Simulation summary

Within r2SCAN+D3(BJ), InNbS3 (space group #11) (-0.5% biaxial strain in the (100) plane) is found to have a D(E) averaged from about 0.2 eV below to about 0.2 eV above E_F of 0.199 states/eV per atom, an energy relative to the unstrained structure of 0.488 meV/atom and a mean biaxial stress (tension positive) of -0.668 GPa.